Simulation summary

Compound	System	Functional	Remark	Harmonic wavenumber [cm-1]	Harmonic wavenumber with D in place of H [cm-1]
α-cristobalite SiO2(101) with 4.9 single silanols per nm²	band of the O-H stretch of weakly hydrogen-bonded OH bonded to Si (the lower in wavenumber of 2 such; one mode per cell) at the reacting site after the step O-SiMe3* + AlMe3 → O-AlMe2* + SiMe4 (earlier: SiMe3(NMe2) binds at O-H and loses NMe2 as HNMe2), 1.6 nm² cell	r2SCAN+rVV10	such values missed their lab check in r2SCAN+rVV10; the product may have lower forms	3724	2713